Compound, Space group, System, Method, Remark, Vertical absorption energy for exciting a valence band electron to the defect at charge +6 [eV]
monoclinic HfO₂, P2₁/c, "P-on-O substitution (PO), on the O site with 3 Hf neighbours at a mean 2.08 Å, net spin 1 μB at charge +6 and 0 μB at charge +5, in a metastable form at charge +5", HSE06, it has rearranged away from the named sites; one charge is never the lowest (negative U); an unsure charge correction; the host also self-traps holes; such energies were too low in their lab check, 3.58